{"formula": "413 MAX phase Ti4AlN3", "xc": "r2SCAN+rVV10", "E_form [eV per atom]": -1.71}
{"formula": "TiMoSe4", "sg": "Cm", "case": "sheet, 1 layer", "xc": "r2SCAN+D3(BJ)", "E_form [eV per atom]": -0.79}
{"formula": "Mn2GeBr6", "sg": "No. 12", "case": "sheet, 1L", "xc": "r2SCAN+rVV10", "E_form [eV per atom]": -1.16}
{"formula": "intermetallic VPd6Cu5", "sg": "No. 65", "xc": "GGA-PBEsol", "E_form [eV per atom]": -0.16}
{"formula": "LaScNi2Si2 (lanthanum scandium nickel silicide)", "sg": "No. 164", "xc": "r²SCAN", "E_form [eV per atom]": -0.84}
{"formula": "Sn6Te5 (tin telluride)", "sg": "No. 12", "xc": "AM05", "remark": "doubtful: it includes the strain energy of another functional's geometry", "E_form [eV per atom]": -0.14}
{"formula": "chalcopyrite silver aluminium sulfide", "xc": "SevenNet-l3i5+D3(BJ) (machine-learned potential)", "E_form [eV per atom]": -0.82}
{"formula": "Ti2Si (titanium silicide)", "sg": "No. 194", "xc": "PET-MAD-S 1.6+D3(BJ) (machine-learned potential)", "E_form [eV per atom]": -0.69}